First-principles data

ordered Si₀.₅Ge₀.₁Sn₀.₄ (R3m)
functional: GFN1-xTB (tight binding)
GH: 23.86 GPa
E_Hill: 63.91 GPa
elastic constant C11: 97.69 GPa
elastic constant C12: 50.49 GPa
elastic constant C13: 46.88 GPa
elastic constant C33: 113.6 GPa

BaSeS (Cmcm)
functional: r2SCAN+D3(BJ)
formation energy per atom: -1.66 eV/atom

NaIn₂GaI₄ (P2/m)
functional: DFT (r2SCAN)
a: 8.224 Å
cell parameter along the b axis: 4.735 Å
cell length c: 8.394 Å
volumetric mass density: 4.458 g/cm³
average nearest-neighbor distance ⟨dNN⟩: 3.326 Å
angle β between the conventional lattice vectors a and c: 109.0 degrees

ZrTi₂NbN₄ (R3m)
functional: PET-OMAD-S (machine-learned potential)
softest optical mode frequency at q = 0 (negative if unstable): 129.3 cm⁻¹

Ba2La4SO7 (R3m), +4.5% biaxial strain in the (0001) plane, other dimensions held
functional: DFT (r2SCAN)
energy relative to the unstrained structure: 46.60 meV atom⁻¹
average in-plane stress (σxx + σyy)/2 (tensile > 0): 6.874 GPa

Sc2PBi (P63/mmc), at 1.5 GPa
functional: DFT (r2SCAN)
mean density of states in a window of roughly ±0.2 eV centred on EF: 0.443 states/eV per atom

In2Al3As3P2 (R3m), at 4.5 GPa
functional: PET-OMAD-S (machine-learned potential)
V/N: 22.5 Å³/atom

KBiF₄ (I4₁/amd)
functional: DFT-LDA
theoretical minimum vertical band gap: 4.623 eV

K₂CsSbO₄ (I4̄)
functional: DSH
theoretical minimum vertical band gap: 6.930 eV

Hf₃TaCN₃ (Pm3̄m)
functional: PET-OMAD-S (machine-learned potential)
formation energy per atom: -1.53 eV/atom

AlGaAsSb (Cc)
functional: MACE-MPA-0 (machine-learned potential)
GH: 28.75 GPa
E_Hill: 73.62 GPa
highest zone-center phonon frequency of the computed cell: 313.7 cm⁻¹
mixing energy relative to Al₂AsSb and Ga₂AsSb in the I4̄2d structure: -2.697 meV atom⁻¹
Poisson's ratio (Hill): 0.280
empirically predicted hardness HV: 4.341 GPa

Nb₄CuGa (I422)
functional: hybrid DFT (HSE06)
V/N: 16.5 Å³/atom